Computed values

WAlN2 (P3m1) by HISS+SOC => theoretical band gap 0.0 eV
Al3PAs2 (I-4m2), at 3 GPa by HSE06 => theoretical band gap 2.1 eV
V2Nb2CN3 (Amm2) by BEEF-vdW => theoretical band gap 0.0 eV
MgZn2S2Se (I-4m2) by LDA => theoretical band gap 2.1 eV
K2TeO4 (I4/mmm), lattice fixed to that of Rb2TeO4 by LDA => theoretical band gap 1.0 eV
Fe2Ni2In (R-3m) by PBEsol+DMFT => theoretical band gap 0.0 eV
Ba2Ca2SiGeTe8 (Pm) by DD-RSH-CAM => theoretical band gap 1.4 eV
Mg2Si2P3Bi (C2) by MS1 => theoretical band gap 1.3 eV
InGaBP3 (P3m1) by HSE06 => theoretical band gap 0.9 eV
rhombohedral LaAlO3 (R-3c) by r2SCAN => theoretical band gap 4.4 eV; vs observed: band gap 5.6 eV (perovskite)
Ga3Al2P2Sb3 (R3m) by SCAN => theoretical band gap 0.5 eV
rutile-type ZrO2 (P4_2/mnm), at 8 GPa by SCAN => theoretical band gap 4.2 eV; vs observed: ZrO2 (phase not stated) at ambient pressure: band gap 5.8 eV (indirect)